| compound | symmetry | system | functional | result |
|---|---|---|---|---|
| BaPb2BrF5 | P4/nmm | - | r²SCAN | electron mass (in the ab plane) 0.53 m_e; electron mass (along c) 0.48 m_e |
| C3H6O2 | Pnma, No. 62 | - | r2SCAN+rVV10 | energy above hull 177 meV/atom; cohesive energy 4.36 eV/atom; density 1.38 g/cm³ |
| Rb3Pr2SmO6 | C2/m, No. 12 | - | r²SCAN | energy of formation -2.8 eV per atom |
| Sc2CoSn2 | Ibam, No. 72 | Mössbauer signal from 119Sn nuclei | r²SCAN | isomer shift against CaSnO3 or SnO2 (Sn) 1.82 mm/s; quadrupole splitting (Sn) 1.09 mm/s; field gradient Vzz (Sn) -12.5 ×10²¹ V/m²; field gradient's asymmetry (Sn) 0.58 |